reactant adduct of the vapor-phase abstraction step AlCl3 + CH3 → AlCl2 + CH3Cl, doublet by PW6B95-D3(BJ)//ωB97X-D3(BJ) (remark: not checked against measurements) → enthalpy at 298 K relative to the separated reactants -48.1 kJ/mol